Computed values

With r2SCAN+U+rVV10, we obtain for the (11-1) CaCuGe2O6 surface (#15) a surface energy σ of 1.05 J/m². With DFT (r2SCAN), we obtain for the (110) surface of RuIr2Ge7 (I4/mmm) a surface energy σ of 1.24 J/m². With a learned potential (on structures that it relaxed and DFT didn't), we obtain for MgHf2O5 (#63) (ion: Cu, by: interstitial, directions: 1) a MLIP migration barrier of interstitial Cu along the lowest-energy path of 1.27 eV. Calculations on Ti7Pt8ZnSi8 (F-43m) with DFT (r2SCAN) yield a net spin moment of 0.00 Bohr magnetons per atom. With hybrid DFT (HSE06), we obtain for AgMn12Se12At (#1) a theoretical density of 4.62 g cm⁻³ and an E_hull (compound itself excluded from the hull) of 31 meV/atom. In the lab, Si0.8Ge0.2 (alloy, amorphous) shows an optical gap of 1.62 eV (film, hydrogenated (a-Si1-xGex:H), glow discharge). With HSE06+D3, we obtain for GeSi4 (#160) a calculated minimum direct band gap of 2.06 eV, a calculated band-gap energy (incl. SOC) of 0.97 eV, a theoretical density of 3.07 g cm⁻³ and an E_hull (compound itself excluded from the hull) of 10 meV/atom. With r2SCAN+rVV10, we obtain for Lu2Zr5O13 (#119) a mean atomic volume of 11.9 A^3/atom. With hybrid DFT (HSE06), we obtain for K8Tl3MgNbO3F12 (#107) a calculated minimum direct band gap of 3.98 eV. With DFT (r2SCAN), we obtain for the (10-10) Li6MgTe4 surface (#186) an ionization potential (IP) of 4.77 eV. With hybrid DFT (HSE06), we obtain for Mn6TiO8 (#225) a calculated bandgap of 3.40 eV. Calculations on Ba4Ti2O7(O2) (#51) with hybrid DFT (HSE06) yield a calculated minimum direct band gap of 3.57 eV. With DFT (r2SCAN), we obtain for LuGa3 (#194) a net spin moment of 0.00 Bohr magnetons per atom. With r2SCAN+rVV10, we obtain for LiPdIn2 (#225) an E_form of -0.52 eV atom⁻¹. Calculations on TiV2O4(OH)2 (#62) with r2SCAN+U yield a K_0 of 112 GPa. With hybrid DFT (HSE06), we obtain for Na2GeS3 (#14) a calculated bandgap of 3.68 eV. Calculations on Na4Mg4GaAl3H24 (P-31c) with DFT (r2SCAN) yield a mean atomic volume of 10.9 A^3/atom. With DFT (r2SCAN), we obtain for ThGeO4 (I41/amd) an E_form of -3.02 eV atom⁻¹. With r2SCAN+rVV10, we obtain for a neutral Vac(Hg) center in BaHgSe2 (#29) a net moment change per monovacancy (ΔM_vac) of 0.00 μB. With DFT (r2SCAN), we obtain for CaZrN2 (#15) a net spin moment of 0.00 Bohr magnetons per atom. With DFT (r2SCAN), we obtain for Ti48PbSi15 (P-6m2) an E_form of -0.45 eV atom⁻¹. Calculations on Ba3WO6 (#9) with DFT (r2SCAN) yield a net spin moment of 0.00 Bohr magnetons per atom. Calculations on LuO(OH) (#62) with DFT (r2SCAN) yield a theoretical density of 6.86 g cm⁻³, an E_hull (compound itself excluded from the hull) of 69 meV/atom and a cohesive energy of 5.86 eV atom⁻¹. With r2SCAN+rVV10, we obtain for Rb2ZnBeFeTe4 (#23) a net spin moment of 0.00 Bohr magnetons per atom. Calculations on the (201) Cs2TiTe3 surface (#63) with r2SCAN+rVV10 yield an ionization potential (IP) of 4.33 eV. Calculations on Y3NbN4 (#65) with DFT (r2SCAN) yield an E_form of -1.73 eV atom⁻¹. Calculations on the (110) Li10Lu10O19 surface (#11) with DFT (r2SCAN) yield a surface energy σ of 1.41 J/m². With HSEsol, we obtain for Cs16Ag7Bi8InBr48 (#87) an E_form of -1.25 eV atom⁻¹. Calculations on CoIr2 (#71) with DFT (r2SCAN) yield a K_0 of 300 GPa. Calculations on Ra2CePtO6 (#164) with r2SCAN+U yield a calculated bandgap of 1.78 eV. Calculations on Zn2SbI (#122) with r2SCAN+rVV10 yield a theoretical density of 5.18 g cm⁻³, an E_hull (compound itself excluded from the hull) of 41 meV/atom and a cohesive energy of 2.12 eV atom⁻¹. With DFT (r2SCAN), we obtain for Ba2Ta5O9 (#123) a modulus of rigidity (G) of 126 GPa and a Young's modulus of 315 GPa. With r2SCAN, with a whole hole, we obtain for Ca7Mg2Sb2Te6 (#164) (element: Mg, hole: whole) a Mg K-edge energy at the first inflection point (full core hole) of 1305.1 eV, a position of the first Mg K-edge XANES peak (full core hole) of 1306.7 eV, a Mg K-edge XANES first-peak cross section (full core hole) of 0.273 Mb and a Mg K-edge XANES main peak position with a full core hole of 1306.7 eV.